Formula & Symmetry & Method & Density of states within about 0.4 eV of the Fermi energy [states/eV per atom] & Spin polarization around the Fermi energy [%] & Maximum spin magnetic moment on a single atom [Bohr magnetons] \\
\hline
Ni7PdPt3 & P1, no. 1 & r²SCAN & 1.078 & -70.78 & 0.911 \\